Q: What does RPBE//r²SCAN+rVV10 give for the etch step (*O)GeF3 + HCl(g) → *OH + GeClF3(g) (HCl breaking the last Ge-O back bond; once the site has reacted with 2 HF; Ge in place of the reacting Si atom; the site also has a dative bond to *OH) on α-cristobalite SiO2(101) with 4.9 single silanols per nm² (1.63 nm² cell) (remark: not checked against measurements)?
A: The ΔE_ads prior to reaction (< 0 when bound) is -0.04 eV, the net energy change from isolated reactants to isolated products is -0.83 eV, the reaction energy from separated reactants to separated products at the most favorable site found is -0.96 eV and the reaction energy before product desorption (relative to isolated reactants) is -0.79 eV.

Task: estimate the RPBE//r²SCAN+rVV10 result for the etch step (*Si)(*SiH)2SiH + NH3(g) → (*SiH)2SiH(NH2) + *SiH (NH3 breaking the Si-Si back bond) on (110) surface of silicon with every outermost atom terminated by a single hydrogen atom (simulation cell of 1.25 nm²) (remark: not checked against measurements).
Answer: ΔE_ads prior to reaction (< 0 when bound) 0.04 eV, energy of the product state with respect to the non-interacting reactants 0.61 eV and ΔE_rxn (separated reactants → product, best site found) 0.58 eV

Q: What does RPBE//r²SCAN+rVV10 give for the reaction BH3(g) → BH2* + H* (dissociative adsorption; BH2 goes to the Ge atom and H to the Si atom) at the two atoms of one dimer (bare Si and bare Ge) on 2×1 reconstruction of the clean Si(001) surface (A = 2.36 nm² per surface cell) (remark: not checked against measurements)?
A: The adsorption energy of the reactant before it reacts (negative values mean binding) is -1.26 eV.

Q: What does RPBE//r²SCAN+rVV10 give for the reaction Ge2H6(g) → GeH3* + GeH3* (dissociative adsorption) at the two atoms of one dimer (bare Si and bare Si) on Si(001)-(2×1) with H on the surrounding sites and one C atom in the nearest non-bonded equivalent top-layer site (A = 2.36 nm² per surface cell) (remark: not checked against measurements)?
A: The adsorption energy of the reactant before it reacts (negative values mean binding) is 0.06 eV and the reaction energy ΔE, separated reactants → product, at the most favorable site found is -1.88 eV.

Task: estimate the RPBE//r²SCAN+rVV10 result for the reaction Al(CH3)3(g) → Al(CH3)2* + CH3* (dissociative adsorption; Al(CH3)2 goes to the As atom and CH3 to the Al atom) at two bonded surface atoms (bare Al and bare As) on clean AlAs(110) surface (A = 1.36 nm² per surface cell) (remark: not checked against measurements).
Answer: adsorption energy of the reactant before it reacts (negative values mean binding) -0.31 eV and overall reaction energy, from the separated reactants to the product -0.36 eV

Task: estimate the HSE06-D3(BJ)//r²SCAN+rVV10 result for the etch step (*N)2(*NH)SiF + HF(g) → (*N)2SiF2···*NH2 (HF adding across the Si-N back bond (to *NH); biaxially strained by +2%) on β-Si3N4(0001) with 6.0 NH2 and 6.0 NH per nm² (1.56 nm² cell) (remark: not checked against measurements).
Answer: ΔE_ads prior to reaction (< 0 when bound) -0.47 eV, energy of the product state with respect to the non-interacting reactants 0.24 eV and ΔE_rxn (separated reactants → product, best site found) 0.14 eV

Q: What does RPBE//r²SCAN+rVV10 give for the reaction SiCl4(g) → SiCl3* + Cl* (dissociative adsorption) at the two atoms of one dimer (bare Ge and bare Ge) on H/Ge(001)-(2×1), H-covered everywhere but the reaction site (A = 2.56 nm² per surface cell) (remark: not checked against measurements)?
A: The adsorption energy of the reactant before it reacts (negative values mean binding) is 0.29 eV and the overall reaction energy, from the separated reactants to the product is -0.71 eV.

Q: What does HSE06-D3(BJ)//r²SCAN+rVV10 give for the reaction O-H* + Hf(OtBu)4 → O-Hf(OtBu)3* + tBuOH (first ligand exchange) on OH-terminated α-Al2O3(0001) with a bridging-OH coverage of 15.3 per nm² (A = 1.37 nm² per surface cell) (remark: not checked against measurements)?
A: The adsorption energy of the reactant before it reacts (negative values mean binding) is -1.92 eV, the E(separated products) − E(separated reactants) is -1.66 eV, the reaction energy at the most stable site found, from separated reactants to separated products is -2.13 eV, the energy of the adsorbed products relative to the separated reactants, before desorption is -2.12 eV and the E_des (product) is 0.45 eV.